Relaxed structures from a DFT study of interstitial Be at the As core of the 30° Shockley partial in BAs (F-43m)

They can include metastable forms and reference structures, such as a clean host or a free molecule. Learned potentials proposed many of the starting structures, and made any amorphous part.

The defect in the dipole's cell (As288B288Be, charge -1, net moment 1 μB), relaxed in r2SCAN:
577
Lattice="18.0959 -16.6167 0.8433 17.1672 16.6167 -0.6945 0 0 13.5337" pbc="T T T"
As 10.555 7.943 -0.273
B 12.528 8.631 -0.173
B 24.266 8.668 -0.203
B 14.593 3.111 -0.07
B 20.451 3.115 -0.051
As 14.535 5.179 -0.122
As 20.404 5.185 -0.094
B 16.489 5.868 -0.097
B 22.343 5.888 -0.137
As 16.467 7.939 -0.106
As 22.325 7.953 -0.142
B 18.421 8.628 -0.099
As 12.544 10.715 -0.149
As 18.425 10.698 -0.073
B 14.52 11.395 -0.085
B 20.376 11.389 -0.088
As 18.518 2.416 -0.028
As 14.564 13.471 -0.015
As 20.388 13.462 -0.039
B 16.536 14.166 0.012
B 11.02 -2.461 0.188
B 22.661 -2.407 0.219
As 9.116 -3.188 0.326
As 24.713 -5.858 0.375
B 9.065 -5.244 0.42
As 26.688 -3.02 0.419
As 7.097 -5.895 0.518
B 26.684 -5.134 0.468
B 5.156 -2.469 0.625
B 28.705 -2.376 0.774
As 5.238 -0.373 0.777
B 3.342 0.347 0.831
As 34.759 -0.356 0.976
B 32.847 0.352 1.021
As 3.534 2.431 1.008
B 8.595 -0.696 1.118
B 5.534 3.116 1.078
As 28.85 -0.295 1.157
As 5.591 5.19 1.153
B 29.113 3.187 1.296
As 29.14 5.236 1.323
B 7.581 5.842 1.31
B 25.254 5.924 1.445
B 9.566 8.653 1.384
As 9.638 2.31 1.453
As 27.18 2.526 1.487
B 11.599 3.067 1.543
As 11.561 5.151 1.483
As 23.325 5.202 1.541
B 13.527 5.856 1.549
As 13.514 7.937 1.535
As 25.244 7.974 1.455
As 15.585 2.411 1.649
As 21.44 2.425 1.641
B 23.363 3.134 1.581
As 17.474 5.175 1.605
B 19.419 5.867 1.598
As 19.396 7.933 1.589
B 15.48 8.626 1.581
B 21.339 8.626 1.562
As 15.49 10.702 1.609
As 21.336 10.686 1.587
B 17.452 11.392 1.63
B 9.912 0.222 1.674
B 21.54 0.352 1.723
B 17.527 3.105 1.652
As 17.486 13.466 1.693
B 19.44 14.162 1.69
B 17.743 -13.474 1.847
As 13.779 -0.362 1.776
As 19.61 -0.348 1.753
As 25.4 -0.293 1.75
B 15.701 0.34 1.755
As 15.786 -14.174 1.856
As 17.796 -11.403 1.907
B 19.759 -10.712 1.924
As 19.781 -8.638 1.947
B 15.87 -7.945 1.942
As 15.859 -5.877 1.927
B 17.805 -5.185 1.916
As 11.929 -3.14 1.929
As 17.764 -3.114 1.863
B 13.856 -2.435 1.869
B 19.706 -2.42 1.862
B 13.916 -10.697 1.958
As 13.924 -8.636 1.973
B 21.745 -7.951 1.988
As 21.741 -5.873 1.969
B 11.959 -5.207 1.981
B 23.704 -5.175 2.031
As 23.671 -3.094 1.961
B 25.622 -2.358 2.019
As 25.696 -8.671 2.134
B 10.029 -7.968 2.076
As 10.024 -5.917 2.09
Be 8.06 -2.467 2.103
As 27.678 -5.861 2.204
B 6.1 -5.229 2.237
B 27.167 0.572 2.173
As 6.064 -3.174 2.292
B 29.662 -5.197 2.374
As 29.702 -3.116 2.45
B 31.703 -2.443 2.529
As 2.359 -0.358 2.513
B 6.056 0.372 2.529
B 0.445 0.348 2.553
As 31.896 -0.357 2.699
B 30.022 0.349 2.777
As 6.478 2.405 2.792
As 7.828 -0.443 2.89
As 30.078 2.453 2.929
As 8.573 5.102 3.042
B 28.171 5.926 3.036
B 8.562 2.971 3.068
B 26.209 3.292 3.139
As 26.209 5.296 3.133
B 10.549 5.834 3.14
As 10.55 7.937 3.11
B 22.346 5.879 3.245
As 22.323 7.941 3.239
B 12.524 8.629 3.212
B 24.267 8.637 3.177
As 12.539 10.716 3.238
As 12.619 2.386 3.284
As 24.328 2.462 3.276
B 14.573 3.095 3.314
B 20.456 3.11 3.331
As 14.525 5.168 3.261
As 20.407 5.179 3.288
B 16.481 5.861 3.287
As 16.462 7.933 3.277
B 18.416 8.623 3.285
As 18.419 10.694 3.312
B 14.515 11.395 3.304
B 20.367 11.385 3.298
B 12.75 0.315 3.445
B 18.626 0.343 3.438
B 24.364 0.37 3.388
As 18.522 2.414 3.355
As 14.555 13.472 3.377
As 20.373 13.456 3.368
B 16.526 14.165 3.405
As 18.69 -14.178 3.528
B 16.776 -2.424 3.542
As 10.822 -0.419 3.506
As 16.696 -0.352 3.454
As 22.482 -0.336 3.454
B 14.845 -13.465 3.576
B 20.665 -13.477 3.553
As 14.88 -11.397 3.629
As 20.728 -11.405 3.617
B 16.83 -10.707 3.609
As 16.845 -8.637 3.63
B 18.8 -7.947 3.634
As 18.79 -5.876 3.618
B 14.879 -5.191 3.618
B 20.744 -5.186 3.64
As 14.842 -3.123 3.567
As 20.702 -3.114 3.581
B 10.95 -2.482 3.647
B 22.647 -2.407 3.605
B 22.706 -10.724 3.679
As 11.009 -8.647 3.745
As 22.733 -8.642 3.697
B 12.951 -7.949 3.677
As 12.94 -5.888 3.664
B 24.708 -7.959 3.791
As 24.715 -5.86 3.757
B 9.052 -5.263 3.818
B 26.689 -5.142 3.848
As 9.048 -3.222 3.831
As 26.703 -3.034 3.796
As 7.094 -5.922 3.89
B 5.132 -2.469 4.02
B 27.228 0.567 3.997
B 28.733 -2.393 4.136
As 5.152 -0.37 4.196
B 3.281 0.357 4.252
As 34.733 -0.357 4.391
As 28.982 -0.319 4.417
B 32.816 0.35 4.436
As 3.519 2.437 4.404
B 5.524 3.125 4.478
As 5.585 5.194 4.545
B 29.133 3.194 4.646
As 27.213 2.517 4.717
As 29.147 5.239 4.697
B 7.581 5.835 4.691
B 9.565 8.653 4.768
As 9.623 2.33 4.87
B 11.595 3.068 4.931
As 11.558 5.151 4.868
As 23.322 5.199 4.933
B 13.525 5.854 4.933
B 25.252 5.92 4.858
As 13.514 7.934 4.918
As 25.243 7.967 4.857
B 21.342 8.622 4.943
As 25.527 -0.279 5.009
As 15.583 2.409 5.028
As 21.435 2.423 5.033
B 17.526 3.104 5.032
B 23.357 3.133 4.972
As 17.473 5.173 4.987
B 19.419 5.865 4.979
As 19.396 7.932 4.971
B 15.479 8.622 4.964
As 15.489 10.697 4.992
As 21.337 10.684 4.967
B 17.45 11.387 5.014
As 13.773 -0.368 5.144
B 15.696 0.338 5.124
B 21.521 0.35 5.132
As 17.479 13.461 5.083
B 19.426 14.159 5.08
As 15.777 -14.175 5.249
B 17.737 -13.474 5.24
As 17.762 -3.116 5.249
B 19.703 -2.421 5.249
As 19.6 -0.349 5.155
B 9.832 0.282 5.229
As 17.793 -11.403 5.293
B 13.92 -10.695 5.337
B 19.756 -10.711 5.311
As 19.78 -8.636 5.331
B 15.872 -7.945 5.326
As 15.859 -5.878 5.311
B 17.804 -5.186 5.301
As 11.945 -3.151 5.316
As 23.685 -3.083 5.338
B 13.865 -2.44 5.256
As 13.926 -8.635 5.357
B 21.746 -7.948 5.373
As 21.745 -5.869 5.352
B 11.96 -5.218 5.366
B 23.711 -5.169 5.412
B 25.647 -2.346 5.381
As 25.696 -8.675 5.514
B 10.035 -7.993 5.462
As 10.032 -5.955 5.462
As 27.673 -5.859 5.59
B 6.111 -5.252 5.607
B 8.058 -2.587 5.554
As 6.109 -3.201 5.652
B 29.655 -5.192 5.764
As 29.688 -3.105 5.846
B 31.683 -2.436 5.922
As 8.031 -0.568 5.865
As 2.34 -0.362 5.914
B 6.204 0.331 5.868
B 0.446 0.351 5.948
As 31.797 -0.343 6.116
B 29.85 0.383 6.201
As 6.517 2.393 6.166
As 30.027 2.465 6.32
As 8.573 5.126 6.432
B 28.179 5.905 6.422
B 8.567 3.018 6.464
B 26.27 3.12 6.511
As 26.244 5.203 6.51
B 10.552 5.843 6.524
As 10.553 7.941 6.493
As 14.53 5.173 6.645
B 22.34 5.88 6.629
As 22.321 7.941 6.622
B 12.527 8.629 6.594
B 24.261 8.643 6.559
As 12.542 10.714 6.618
B 24.516 0.382 6.736
As 12.635 2.395 6.667
As 18.516 2.414 6.738
As 24.351 2.443 6.652
B 14.584 3.101 6.697
B 20.449 3.112 6.715
As 20.402 5.18 6.672
B 16.485 5.864 6.67
As 16.465 7.936 6.661
B 18.42 8.625 6.668
As 18.423 10.696 6.695
B 14.517 11.394 6.684
B 20.375 11.384 6.678
As 20.395 13.456 6.737
As 16.677 -0.354 6.838
As 22.566 -0.337 6.813
B 12.814 0.326 6.824
B 18.604 0.342 6.822
As 14.559 13.47 6.757
B 16.528 14.165 6.788
As 18.692 -14.175 6.918
B 20.665 -13.472 6.945
B 16.775 -2.425 6.928
As 10.919 -0.393 6.896
B 14.821 -13.472 6.965
As 14.871 -11.401 7.014
As 20.728 -11.401 7.005
B 16.826 -10.71 6.995
As 16.845 -8.639 7.014
B 18.8 -7.948 7.018
As 12.938 -5.895 7.049
As 18.793 -5.875 7.001
B 14.877 -5.193 7.003
B 20.749 -5.183 7.023
As 14.843 -3.124 6.952
As 20.711 -3.109 6.962
B 10.952 -2.478 7.005
B 22.662 -2.408 6.984
B 22.706 -10.721 7.067
As 11.007 -8.661 7.133
As 22.732 -8.64 7.084
B 12.949 -7.958 7.062
As 24.713 -5.859 7.141
B 24.708 -7.959 7.173
B 9.06 -5.305 7.171
B 26.683 -5.134 7.234
As 9.056 -3.283 7.166
As 26.687 -3.02 7.185
As 7.093 -5.93 7.269
B 5.173 -2.475 7.385
B 28.704 -2.376 7.541
As 5.221 -0.373 7.536
B 3.329 0.35 7.613
As 34.742 -0.357 7.762
B 32.836 0.352 7.8
As 3.538 2.433 7.783
As 28.849 -0.295 7.925
B 5.548 3.107 7.857
As 5.593 5.186 7.925
B 29.113 3.185 8.067
As 29.14 5.233 8.094
B 7.582 5.847 8.078
As 9.652 2.354 8.247
B 25.254 5.918 8.212
As 25.243 7.966 8.22
B 9.567 8.655 8.151
As 27.179 2.526 8.255
B 11.613 3.085 8.314
B 23.364 3.132 8.347
As 11.567 5.164 8.251
As 23.325 5.199 8.308
B 13.532 5.863 8.316
As 13.518 7.941 8.302
B 15.483 8.628 8.348
B 21.346 8.626 8.327
As 21.344 10.688 8.349
As 15.586 2.411 8.414
As 21.441 2.424 8.407
B 17.528 3.106 8.417
As 17.475 5.176 8.371
B 19.421 5.868 8.364
As 19.399 7.935 8.355
As 15.493 10.704 8.376
B 17.456 11.393 8.397
As 8.092 -0.568 8.494
As 13.774 -0.363 8.544
As 19.614 -0.348 8.516
As 25.399 -0.293 8.517
B 9.915 0.303 8.549
B 15.698 0.34 8.519
B 21.542 0.351 8.487
As 17.492 13.467 8.462
B 19.453 14.162 8.457
As 15.782 -14.173 8.629
B 17.739 -13.472 8.622
As 17.771 -3.115 8.628
B 13.857 -2.436 8.635
B 19.711 -2.42 8.628
As 17.794 -11.402 8.678
B 13.916 -10.7 8.726
B 19.757 -10.71 8.697
As 13.926 -8.64 8.741
As 19.78 -8.637 8.717
B 15.872 -7.947 8.71
As 15.862 -5.88 8.693
As 21.741 -5.872 8.737
B 11.958 -5.215 8.748
B 17.807 -5.186 8.682
As 11.93 -3.147 8.695
As 23.671 -3.094 8.727
B 10.031 -7.982 8.845
B 21.745 -7.949 8.759
B 23.704 -5.176 8.798
B 8.077 -2.57 8.837
B 25.621 -2.358 8.786
As 25.696 -8.668 8.9
As 10.025 -5.936 8.851
B 27.165 0.573 8.942
As 27.677 -5.86 8.971
B 6.122 -5.249 8.988
As 6.133 -3.197 9.026
B 29.661 -5.197 9.141
As 29.699 -3.115 9.218
B 6.351 0.309 9.201
B 31.698 -2.443 9.298
As 2.381 -0.361 9.29
B 0.458 0.348 9.331
As 31.888 -0.357 9.472
B 30.017 0.349 9.55
As 6.557 2.379 9.54
As 30.076 2.452 9.699
B 8.586 3.023 9.846
As 8.581 5.132 9.814
B 28.17 5.928 9.807
B 26.208 3.293 9.907
As 26.208 5.298 9.902
B 10.558 5.849 9.908
As 10.555 7.947 9.878
B 24.271 8.637 9.943
As 24.328 2.462 10.044
As 14.531 5.175 10.028
B 22.348 5.881 10.012
As 16.468 7.938 10.044
As 22.326 7.944 10.006
B 12.528 8.635 9.979
As 12.541 10.72 10.004
As 12.633 2.399 10.052
As 18.526 2.416 10.12
B 14.584 3.103 10.081
B 20.459 3.112 10.097
As 20.409 5.182 10.055
B 16.487 5.866 10.054
B 18.423 8.628 10.051
As 18.43 10.7 10.077
B 14.517 11.398 10.071
B 20.385 11.39 10.061
As 14.557 13.474 10.143
As 20.417 13.462 10.117
As 16.709 -0.351 10.212
As 22.482 -0.336 10.22
B 12.771 0.33 10.215
B 18.634 0.345 10.199
B 24.363 0.371 10.155
B 16.528 14.166 10.169
As 18.697 -14.178 10.299
B 14.842 -13.464 10.346
B 20.675 -13.48 10.326
As 14.855 -3.124 10.324
As 20.703 -3.113 10.349
B 16.786 -2.423 10.303
As 10.843 -0.391 10.274
As 14.879 -11.396 10.398
As 20.732 -11.406 10.387
B 16.829 -10.706 10.379
B 22.71 -10.727 10.448
As 16.846 -8.637 10.398
B 12.952 -7.952 10.443
B 18.8 -7.946 10.402
As 12.943 -5.894 10.427
As 18.791 -5.875 10.386
B 14.883 -5.192 10.382
B 20.744 -5.185 10.408
B 10.946 -2.461 10.382
B 22.648 -2.407 10.372
As 11.008 -8.643 10.516
As 22.734 -8.643 10.466
As 24.715 -5.859 10.524
As 9.027 -3.175 10.523
B 24.709 -7.957 10.558
B 9.041 -5.236 10.552
B 26.689 -5.141 10.615
As 26.701 -3.034 10.563
As 7.096 -5.923 10.656
B 5.209 -2.475 10.771
B 27.224 0.568 10.766
B 28.73 -2.393 10.904
As 5.354 -0.388 10.902
B 3.418 0.339 10.971
As 34.739 -0.356 11.157
As 28.978 -0.319 11.186
B 32.818 0.35 11.204
As 3.559 2.426 11.158
B 5.562 3.098 11.231
As 5.601 5.181 11.303
B 29.131 3.196 11.415
As 27.211 2.518 11.486
As 29.145 5.241 11.466
B 7.586 5.847 11.46
B 9.567 8.657 11.536
As 9.639 2.353 11.63
As 11.566 5.163 11.635
B 25.253 5.928 11.627
As 25.242 7.979 11.628
B 11.609 3.083 11.697
B 23.358 3.137 11.74
As 23.323 5.205 11.701
B 13.532 5.862 11.7
B 19.424 5.87 11.746
As 13.518 7.94 11.685
As 19.401 7.938 11.738
B 15.484 8.627 11.731
B 21.347 8.629 11.711
As 21.346 10.692 11.736
As 25.524 -0.279 11.777
As 15.594 2.415 11.794
As 21.436 2.426 11.801
B 17.533 3.109 11.798
As 17.478 5.179 11.754
As 15.495 10.701 11.757
B 17.458 11.392 11.778
As 17.493 13.465 11.837
B 19.447 14.162 11.828
As 13.816 -0.36 11.891
As 19.601 -0.347 11.921
B 9.861 0.301 11.946
B 15.726 0.343 11.88
B 21.522 0.352 11.899
As 15.779 -14.174 12.016
B 17.739 -13.474 12.006
As 11.967 -3.15 12.049
As 17.764 -3.114 12.015
B 13.881 -2.433 12
B 19.705 -2.42 12.016
As 17.794 -11.402 12.06
B 13.918 -10.694 12.105
B 19.758 -10.711 12.077
As 13.926 -8.634 12.124
As 19.781 -8.636 12.098
B 15.871 -7.944 12.093
B 21.747 -7.948 12.14
As 15.86 -5.877 12.078
As 21.745 -5.868 12.119
B 11.966 -5.212 12.121
B 17.805 -5.185 12.067
As 23.684 -3.082 12.106
B 25.646 -2.345 12.149
B 10.028 -7.964 12.225
As 10.024 -5.909 12.224
B 23.71 -5.168 12.179
B 8.071 -2.557 12.244
As 25.697 -8.668 12.283
As 27.675 -5.857 12.358
B 6.122 -5.242 12.378
As 6.132 -3.193 12.43
B 29.656 -5.19 12.531
As 29.689 -3.104 12.613
As 2.403 -0.361 12.644
B 31.684 -2.435 12.687
As 8.114 -0.561 12.672
B 0.486 0.348 12.689
B 6.278 0.324 12.658
As 31.797 -0.343 12.881
As 6.537 2.389 12.939
B 29.85 0.383 12.967
As 30.028 2.466 13.086
B 8.575 3.023 13.229
As 8.577 5.129 13.198
B 28.176 5.916 13.185
B 26.269 3.123 13.278
As 26.243 5.208 13.277
B 10.554 5.845 13.292
As 12.65 2.405 13.43
As 24.35 2.445 13.419
B 24.515 0.384 13.504
As 11.022 -0.383 13.578
As 16.683 -0.352 13.606
As 22.565 -0.336 13.582
B 12.883 0.346 13.563
B 18.608 0.344 13.59
As 18.705 -14.178 13.674
B 14.821 -13.471 13.731
B 20.678 -13.48 13.698
As 14.84 -3.122 13.715
As 20.709 -3.108 13.73
B 16.773 -2.424 13.692
As 14.871 -11.399 13.781
As 20.734 -11.407 13.765
B 16.826 -10.709 13.761
B 22.711 -10.727 13.825
As 16.844 -8.637 13.781
As 22.735 -8.643 13.846
B 12.948 -7.951 13.827
B 18.8 -7.946 13.784
As 12.936 -5.889 13.814
As 18.792 -5.874 13.768
B 14.876 -5.19 13.767
B 20.748 -5.183 13.79
As 11.002 -8.644 13.897
B 24.709 -7.958 13.941
